DFT results

transition state of the gas-phase reaction HfCpCl3 + B(OH)(OSiH3)2 → Hf(OB(OSiH3)2)Cl3 + CpH, singlet path; second reactant: a molecular model of boron's hydroxyl; surface modeled: silica by ωB97X-D3(BJ) (remark: another of the model's groups binds in the highest saddle, which may lie too low) => order of the breaking hafnium-carbon bond from Mayer analysis 0.66, order of the breaking hydrogen-oxygen bond from Mayer analysis 0.38